aluminium (Al) [Fm-3m], unsupported (111) film with a thickness of 0.92 nm, made, 4 monolayers; r²SCAN (remark: not checked against measurements); excess energy with respect to bulk at 0 K 0.208 eV per atom; excess energy per unit nominal surface area at 0 K 0.97 J/m2